At the vdW-DF2 level, NbN [Fm-3m, cubic] (at 1.5 GPa) shows an average Fermi velocity of 7.675 10⁵ m/s and an enthalpy relative to the P63/mmc phase of 2.26 meV/atom.
According to SevenNet-l3i5 (machine-learned potential), Si2SO3 [Cc, monoclinic] (P1 order with 54% unlike pairs) has a ΔHf of -2.2 eV/atom.
At the r2SCAN meta-GGA level, ZrGa12 [Fm-3m] shows a density ρ of 5.384 g/cm^3, a mean nearest-neighbour (NN) spacing of 2.458 Å, a lattice parameter along the a axis of 10.46 Å and a mean distance d_avg of the 5 nearest atoms from the Ga site of 2.491 Å.
According to r²SCAN+D3(BJ), C16H4I4P4 [P-1, triclinic] (at 1.5 GPa) has a mean atomic volume of 16 Å^3/atom.
At the PBEsol+D3 level, RbAlSe2O8 [P-3m1, trigonal] (at 12 GPa) shows a calculated energy band gap of 3.2 eV.
According to rev-vdW-DF2, C26H10F4S4 [P21/c] (at 1.5 GPa) has a calculated Eg^dir of 1.960 eV.
At the r2SCAN meta-GGA level, LuNiIn2 [Cmcm] (+2.4% biaxial strain in the (001) plane, other dimensions held) shows a mean nearest-neighbour (NN) spacing of 2.726 Å, a d_min(In–first shell) of 2.660 Å and a largest In–ligand distance in the first coordination shell of 3.432 Å.
At the vdW-DF-cx level, TaNbTe [P4mm] shows a ΔHf of -0.2 eV/atom.
According to DFT (PBEsol), 2H-GeC (remark: without LO-TO splitting) has a highest phonon wavenumber at q = 0 (without LO–TO splitting) of 754 1/cm.
According to SevenNet-0 (machine-learned potential), Fe2PdB2 [P4/mbm, tetragonal] (remark: doubtful: it relaxed to a cell whose proportions differ from the given one's by over 8%; without LO-TO splitting) has a highest phonon wavenumber at q = 0 (without LO–TO splitting) of 686 1/cm.
At the HSE06 hybrid DFT level, SnC2N2Se2 [P-1, triclinic] (at 3 GPa) shows a calculated Eg^dir of 2.788 eV.
At the r²SCAN+D3(BJ) level, α-N [Pa-3] (at 2 GPa) (remark: doubtful: the pseudopotential, basis or grid may have caused an error) shows an average electron effective mass of 1.31 m0.
According to r2SCAN meta-GGA, SnBi4S7 [Cm, monoclinic] (-1.5% uniaxial strain along [100]) has a harmonic average of the effective mass of holes over crystal directions of 0.402 m0, an elastic strain energy of 0.669 meV/atom and a stress along the uniaxial loading direction (positive for tension) of -0.506 GPa.
According to SCAN+rVV10, C7H9NO2S [P1, triclinic] (at 2 GPa) (remark: doubtful) has an average electron effective mass of 1.84 m0.
At the SCAN+rVV10 level, Nb2NiPt [P2/m, monoclinic] (+1.5% biaxial strain in the (001) plane, other dimensions held) shows a density of states N(E) averaged over approximately EF ± 0.2 eV of 0.976 states/eV per atom.
At the Stillinger-Weber (force field) level, Cd4HgSTe4 [R3m] (remark: without LO-TO splitting) shows a highest phonon wavenumber at q = 0 (without LO–TO splitting) of 331 1/cm.